## Pd5AuIn4 (P4/mmm)
PBEsol results
DOS within ~0.4 eV of E_F: 0.342 states/eV per atom

## Cu2InS3 (Cm)
r2SCAN results
DOS within ~0.4 eV of E_F: 0.499 states/eV per atom

## Ag8Ga3 (C2/m)
r2SCAN results
volume per atom: 16.9 Å^3/atom

## SbAt3 (R-3)
r2SCAN+D3(BJ) results
volume per atom: 44.2 Å^3/atom

## (11-20)-oriented BaMnP2Se8 surface (P-3), d_slab = 9.1 Å
WC results
ionisation energy: 5.24 eV

## ordered Hf1.5Zr0.5NbN3 (P-6m2), Vac_N^0 (next to 3 Hf and 3 Nb), 48-atom supercell, elemental reference states
MS-PBEl results
remark: doubtful: it includes the strain energy of another functional's geometry
energy of formation: 2.72 eV

## SrLa5Ag6 (Cmmm)
WC results
remark: doubtful: it includes the strain energy of another functional's geometry
formation energy from the elements: -0.22 eV atom⁻¹

## RhZn2Al6 (P-62m)
HSE06 results
DOS within ~0.2 eV of E_F: 0.252 states/eV per atom

## (010)-oriented Ag5In4 surface (P-1), d_slab = 9.1 Å
optPBE-vdW results
vacuum work function: 4.31 eV

## PtIn2 (Fm-3m), Ta substituting for In, 1 in 16
BLYP results
remark: doubtful: it includes the strain energy of another functional's geometry
substitutional energy: 0.39 eV

## Ba2SrS3 (P-3m1)
HSE06 results
calculated bandgap: 3.17 eV

## (100)-oriented Ag2Cu5 surface (I4/mmm), d_slab = 4.1 Å
PBEsol results
vacuum work function: 4.36 eV